Relaxed structures from a DFT study of the aqueous half-reaction [Cr(NH3)(H2O)5]³⁺ + e⁻ ⇌ [Cr(NH3)(H2O)5]²⁺

They can include metastable forms and fragments. Learned potentials proposed many of the starting structures.

A dissolved species (1 Cr, 13 H, 1 N and 5 O atoms, charge +2, quintet), relaxed in B3LYP-D4 in a continuum of water:
20
pbc="F F F"
Cr 0.03 0.087 -0.02
N 0.195 -1.906 -0.713
H 0.244 -1.959 -1.735
H -0.599 -2.49 -0.433
H 1.036 -2.373 -0.362
O 1.872 0.616 -0.909
O -1.079 0.73 -2.089
O 1.24 -0.49 2.008
O -0.137 2.083 0.618
O -1.832 -0.344 0.887
H 1.912 0.603 -1.88
H 2.666 0.144 -0.608
H -1.492 1.609 -2.078
H -1.779 0.134 -2.398
H 0.989 -1.324 2.437
H 1.227 0.167 2.722
H -0.69 2.267 1.396
H 0.683 2.589 0.745
H -1.881 -0.284 1.855
H -2.606 0.142 0.555

A dissolved species (1 Cr, 11 H, 1 N and 4 O atoms, charge +2, quintet), relaxed in B3LYP-D4 in a continuum of water:
17
pbc="F F F"
Cr 0.205 -0.22 0.317
N 1.797 0.729 -0.687
H 2.484 0.067 -1.062
H 1.468 1.283 -1.484
H 2.319 1.374 -0.086
O 0.02 1.398 1.601
O -1.559 0.417 -1.09
O 0.593 -1.978 -0.714
O -1.168 -1.293 1.474
H 0.889 -1.942 -1.639
H 0.24 2.295 1.301
H -1.759 1.366 -1.138
H -2.11 -1.092 1.342
H -0.075 -2.683 -0.669
H -0.802 1.478 2.114
H -1.506 0.126 -2.015
H -1.035 -1.327 2.436

A dissolved species (1 Cr, 9 H, 1 N and 3 O atoms, charge +2, quintet), relaxed in B3LYP-D4 in a continuum of water:
14
pbc="F F F"
Cr 0.007 0.155 -0.008
N 0.924 -1.727 -0.032
H 0.818 -2.234 0.853
H 0.558 -2.344 -0.765
H 1.933 -1.649 -0.199
O -0.81 2.044 0.024
O 0.247 0.276 2.021
O -0.158 0.156 -2.048
H -1.309 2.385 -0.737
H -0.204 -0.671 -2.557
H 0.228 -0.516 2.585
H -1.263 2.367 0.821
H -0.201 0.981 2.519
H -0.771 0.778 -2.476

A dissolved species (1 Cr, 13 H, 1 N and 5 O atoms, charge +2, quintet), relaxed in B3LYP-D4 in a continuum of water:
20
pbc="F F F"
Cr -0.009 -0.011 0.038
N 1.633 -0.884 -0.976
H 1.402 -1.139 -1.941
H 1.955 -1.744 -0.523
H 2.445 -0.262 -1.026
O 0.667 -1.083 2.112
O -0.7 1.104 -2.007
O 1.182 1.642 0.605
O -1.211 -1.659 -0.518
O -1.641 0.819 1.07
H -2.534 0.644 0.73
H -1.849 -1.509 -1.236
H 0.021 1.425 -2.573
H 0.986 -1.995 2.022
H 1.391 1.731 1.55
H -1.708 -2.109 0.185
H -1.613 1.767 1.277
H 0.893 2.522 0.314
H -1.285 1.87 -1.895
H -0.025 -1.13 2.791

A dissolved species (1 Cr, 9 H, 1 N and 3 O atoms, charge +2, quintet), relaxed in B3LYP-D4 in a continuum of water:
14
pbc="F F F"
Cr 0.009 0.155 -0.015
N 0.927 -1.727 -0.045
H 0.59 -2.341 0.705
H 0.782 -2.236 -0.923
H 1.943 -1.652 0.08
O -0.814 2.041 0.022
O 0.308 0.287 2.005
O -0.22 0.14 -2.048
H -1.4 2.337 -0.696
H -0.328 -0.69 -2.543
H 0.32 -0.502 2.574
H -1.175 2.408 0.846
H -0.143 0.985 2.511
H -0.799 0.796 -2.473

A dissolved species (1 Cr, 9 H, 1 N and 3 O atoms, charge +2, quintet), relaxed in B3LYP-D4 in a continuum of water:
14
pbc="F F F"
Cr 0.011 0.157 -0.016
N 0.925 -1.726 -0.014
H 0.578 -2.329 0.74
H 0.789 -2.247 -0.887
H 1.939 -1.651 0.123
O -0.809 2.045 0.003
O 0.272 0.292 2.01
O -0.185 0.139 -2.053
H -1.323 2.371 -0.755
H -0.2 -0.691 -2.559
H 0.22 -0.494 2.581
H -1.248 2.38 0.802
H -0.145 1.019 2.503
H -0.824 0.736 -2.479

A dissolved species with 12 outer waters (1 Cr, 37 H, 1 N and 17 O atoms, charge +2, quintet), relaxed in B3LYP-D4 in a continuum of water:
56
pbc="F F F"
Cr 0.556 -0.596 -0.584
N 0.576 -2.562 -1.4
H -0.22 -2.682 -2.037
H 0.487 -3.281 -0.678
H 1.421 -2.785 -1.932
O 2.549 -0.271 -1.193
O -0.264 0.17 -2.883
O 1.641 -1.45 1.525
O 0.489 1.364 0.16
O -1.359 -0.961 0.099
H 2.631 -0.115 -2.172
H 3.128 -1.034 -0.936
H -0.926 0.895 -2.821
H -0.788 -0.616 -3.159
H 1.082 -2.014 2.102
H 1.902 -0.68 2.081
H 0.127 1.41 1.093
H 1.402 1.744 0.23
H -1.589 -0.862 1.055
H -2.148 -0.713 -0.446
O 3.703 -2.385 0.007
H 3.029 -2.158 0.695
H 4.563 -2.246 0.432
O 2.287 0.352 -3.781
H 1.312 0.311 -3.614
H 2.463 -0.329 -4.448
O -2.336 1.994 -2.503
H -2.716 2.544 -3.204
H -2.035 2.616 -1.786
O -1.746 -0.833 2.778
H -1.208 -1.619 3.042
H -2.623 -0.957 3.169
O -1.229 3.459 -0.545
H -0.556 2.764 -0.37
H -1.668 3.578 0.324
O -0.049 -2.94 3.188
H 0.292 -3.131 4.076
H -0.364 -3.794 2.848
O -1.906 -2.039 -3.22
H -2.322 -2.24 -4.072
H -2.587 -1.551 -2.703
O -3.359 -0.34 -1.596
H -3.13 0.563 -1.933
H -4.29 -0.313 -1.332
O -0.413 1.555 2.66
H -1.053 2.299 2.593
H -0.949 0.739 2.804
O 3.132 1.94 0.47
H 3.038 1.577 1.377
H 3.203 1.153 -0.109
O -2.209 3.625 2.112
H -3.142 3.405 2.262
H -2.08 4.479 2.557
O 2.261 0.865 2.915
H 2.636 0.862 3.809
H 1.354 1.235 2.999

A dissolved species with 12 outer waters (1 Cr, 37 H, 1 N and 17 O atoms, charge +2, quintet), relaxed in B3LYP-D4 in a continuum of water:
56
pbc="F F F"
Cr -0.038 -0.44 -0.189
N 0.191 -2.439 -0.88
H 0.545 -2.469 -1.839
H -0.688 -2.962 -0.879
H 0.854 -2.972 -0.31
O 1.757 0.086 -1.151
O -1.345 -0.035 -2.288
O 1.209 -0.88 1.952
O -0.283 1.568 0.417
O -1.816 -0.963 0.822
H 1.602 0.21 -2.127
H 2.495 -0.585 -1.061
H -1.877 0.771 -2.122
H -1.976 -0.773 -2.482
H 0.496 -0.893 2.626
H 1.805 -0.13 2.201
H -0.717 1.711 1.296
H 0.573 2.072 0.412
H -1.647 -1.052 1.794
H -2.536 -0.277 0.76
O -1.126 -0.753 3.431
H -1.394 0.197 3.414
H -1.526 -1.147 4.219
O -3.638 1.024 0.79
H -4.594 0.872 0.749
H -3.399 1.572 0.003
O 2.227 2.449 0.178
H 2.548 3.251 -0.298
H 2.283 1.69 -0.445
O 2.483 -3.116 1.18
H 2.035 -2.336 1.6
H 3.031 -3.517 1.871
O 0.923 0.459 -3.67
H 1.13 -0.245 -4.303
H 0.019 0.244 -3.322
O -2.374 2.317 -1.235
H -1.55 2.282 -0.698
H -2.458 3.227 -1.555
O 3.103 4.741 -1.056
H 2.567 5.003 -1.821
H 4.006 4.67 -1.405
O 3.639 -1.773 -0.882
H 4.502 -1.42 -0.616
H 3.324 -2.309 -0.109
O -2.996 -2.153 -2.75
H -2.56 -2.803 -3.322
H -3.076 -2.595 -1.868
O -1.79 1.778 2.679
H -1.907 2.61 3.161
H -2.616 1.636 2.161
O 2.791 1.261 2.561
H 3.734 1.052 2.643
H 2.71 1.779 1.724
O -3.218 -3.125 -0.196
H -2.747 -3.951 -0.008
H -2.689 -2.42 0.245

A dissolved species with 12 outer waters (1 Cr, 35 H, 1 N and 16 O atoms, charge +2, quintet), relaxed in B3LYP-D4 in a continuum of water:
53
pbc="F F F"
Cr 0.739 -0.78 0.92
N 2.572 -0.365 -0.054
H 2.938 -1.128 -0.634
H 2.508 0.455 -0.672
H 3.304 -0.15 0.629
O 1.073 0.895 2.063
O -0.784 0.391 -0.53
O 0.626 -2.552 -0.114
O -0.85 -1.438 2.126
H 0.774 -2.572 -1.095
H 1.278 1.703 1.507
H -0.886 1.357 -0.366
H -1.715 -1.066 1.816
H -0.099 -3.179 0.124
H 0.393 1.188 2.722
H -0.483 0.306 -1.471
H -0.794 -1.266 3.109
O -1.294 -4.016 1.122
H -2.185 -4.053 0.742
H -1.285 -3.201 1.67
O -0.645 -0.848 4.715
H -1.398 -1.124 5.26
H -0.757 0.124 4.583
O -2.956 -0.3 0.895
H -2.315 -0.116 0.162
H -3.696 -0.794 0.511
O -1.292 3.052 0.161
H -1.931 2.851 0.887
H -1.767 3.615 -0.468
O -0.797 1.724 3.846
H -1.612 1.92 3.317
H -0.594 2.529 4.345
O 1.446 3.02 0.487
H 1.714 2.679 -0.396
H 0.482 3.188 0.389
O 0.29 0.142 -2.994
H 0.643 -0.778 -3.01
H -0.226 0.267 -3.825
O 3.913 -2.337 -2.12
H 4.514 -1.906 -2.748
H 4.325 -3.195 -1.929
O -2.896 2.102 2.168
H -3.093 1.227 1.749
H -3.747 2.478 2.437
O -1.149 0.496 -5.321
H -2.108 0.523 -5.174
H -0.948 1.336 -5.765
O 1.269 -2.406 -2.715
H 1.036 -3.109 -3.34
H 2.255 -2.435 -2.616
O 2.08 1.931 -1.988
H 1.448 1.333 -2.46
H 2.68 2.281 -2.662

A dissolved species with 12 outer waters (1 Cr, 35 H, 1 N and 16 O atoms, charge +2, quintet), relaxed in B3LYP-D4 in a continuum of water:
53
pbc="F F F"
Cr 1.19 -0.204 0.778
N 2.793 0.829 -0.154
H 3.029 0.433 -1.068
H 2.564 1.816 -0.31
H 3.655 0.814 0.398
O 0.768 1.506 1.831
O -0.23 0.269 -1.096
O 1.957 -1.963 0.044
O -0.301 -1.284 1.777
H 2.299 -2.007 -0.897
H 0.906 2.349 1.322
H -0.54 1.204 -1.141
H -1.162 -1.194 1.293
H 1.443 -2.783 0.238
H -0.095 1.617 2.318
H 0.134 0.052 -1.989
H -0.493 -1.044 2.729
O 0.844 -0.4 -3.502
H 0.409 -1.175 -3.946
H 0.952 0.279 -4.185
O -1.561 1.852 3.103
H -1.644 2.711 3.581
H -2.215 1.864 2.365
O 1.984 -4.289 -3.696
H 2.514 -4.677 -4.41
H 1.771 -5.033 -3.109
O -1.285 2.816 -0.918
H -1.705 3.225 -1.689
H -2.02 2.55 -0.312
O -0.129 -2.686 -4.579
H -0.963 -2.999 -4.196
H 0.552 -3.327 -4.272
O -1.676 4.216 4.504
H -1.844 4.998 3.955
H -2.383 4.23 5.169
O -2.373 -0.784 0.122
H -2.907 -1.463 -0.317
H -1.669 -0.508 -0.521
O -3.101 1.745 0.838
H -4.049 1.947 0.815
H -3.014 0.794 0.576
O 2.876 -1.941 -2.431
H 2.256 -1.304 -2.855
H 2.666 -2.797 -2.864
O 1.062 3.621 0.218
H 0.193 3.483 -0.23
H 1.015 4.506 0.61
O -0.972 -0.54 4.241
H -0.225 -0.418 4.846
H -1.234 0.373 3.961
O 0.35 -3.909 1.071
H -0.037 -3.101 1.475
H -0.354 -4.269 0.509
